Q: What does r2SCAN + SOC give for LaWO₄Br (C2/m)?
A: The valence-band spin splitting Δv is 0.00 meV, the k-linear spin-splitting coefficient of the valence band is 0.00 eV Å, the conduction-band spin splitting Δc is 0.00 meV and the linear spin-splitting coefficient of the conduction band is 0.00 eV Å.

Task: estimate the r2SCAN + SOC result for LiGeBr₃ (R3c).
Answer: valence-band spin splitting Δv 13 meV, k-linear spin-splitting coefficient of the valence band 0.27 eV Å, conduction-band spin splitting Δc 24 meV and linear spin-splitting coefficient of the conduction band 0.26 eV Å

Task: estimate the r2SCAN + SOC result for Cd₂PaNpO₈ (Cmmm).
Answer: valence-band spin splitting Δv 0.00 meV, k-linear spin-splitting coefficient of the valence band 0.00 eV Å, conduction-band spin splitting Δc 0.00 meV and linear spin-splitting coefficient of the conduction band 0.00 eV Å

Q: What does r2SCAN + SOC give for Cs₆Cl₅F (C2/m)?
A: The valence-band spin splitting Δv is 0.00 meV, the k-linear spin-splitting coefficient of the valence band is 0.00 eV Å, the conduction-band spin splitting Δc is 0.00 meV and the linear spin-splitting coefficient of the conduction band is 0.00 eV Å.